First-principles data

| compound | system | theory | remark | result |
|---|---|---|---|---|
| electron-impact ion-pair formation from gas-phase SbI<sub>2</sub> giving SbI⁺ and I⁻ | - | ωB97M-V//ωB97X-D3(BJ) | not checked against measurements | thermochemical threshold E<sub>th</sub>(0 K) 7.03 eV |
| CHCHC* → CHC* + CH* on Si-terminated PtSi(011) (b < a < c) | - | harmonic transition-state theory on optB88-vdW//rev-vdW-DF2 | the same calculation in rev-vdW-DF2 missed its lab check on barriers | log10(k<sub>f</sub>/s⁻¹) at 200 °C -6.5; log10(k<sub>f</sub>/s⁻¹) at 300 °C -2.8; log10(k<sub>f</sub>/s⁻¹) at 400 °C -0.2 |
| GaN, layered hexagonal, buckling suppressed by constraint, Y dopant on 16.7% of cation sites | pinned to the wurtzite polymorph's (0001) surface mesh, biaxial in-plane strain of +1%, cation disorder from a single Ga<sub>40</sub>Y<sub>8</sub>N<sub>48</sub> SQS | r²SCAN+rVV10 | not checked against measurements | energy relative to the wurtzite film 402.8 meV per formula unit |
| interstitial H near the interface of amorphous Al2O3 on amorphous In3GaZn2O8 | 0.2 Å into the amorphous Al2O3 from interface 2, bonded to 1 O at charge +1, bonded to 1 Ga at charge -1 | HSE06 hybrid DFT | one site in one model; the H stays a proton, with its electrons on the stack's own atoms | net spin polarization N↑ − N↓ in charge state 0 1 μ_B; shortest interatomic distance from the H atom to a bonded neighbour, O, charge state 0 0.985 Å; Q(H) from IAO analysis, charge state 0 0.33 e; peak single-atom spin from Hirshfeld population analysis, on Ga, in the 0 charge state 0.40 μ_B |